{"compound": "CaF2", "space_group": "Fm-3m", "system": "Zr on Ca's site", "method": "DD-RSH-CAM", "distance from the Zr atom to its nearest neighbour, F (charge +2) [Å]": 2.11, "displacement of the Zr atom from the lattice site (charge +2) [Å]": 0.00, "distance from the Zr atom to its nearest neighbour, F (charge +1) [Å]": 2.21, "displacement of the Zr atom from the lattice site (charge +1) [Å]": 0.00}